First-principles data

CaScNi2Al4 in Amm2, no. 38, (010) facet, 4.0 Å film by hybrid DFT (HSE06) -> E_vac − EF 3.42 eV
CrPt5, (010)-oriented film, about 12 Å thick by mBEEF -> E_vac − EF 5.60 eV
Pd2NiAu in R-3m, no. 166, (10-10) facet, 5.6 Å film by HISS -> E_vac − EF 4.83 eV
TiV5 in Cmmm, no. 65, (100) facet, 8.6 Å film by DFT (PBEsol) -> E_vac − EF 4.81 eV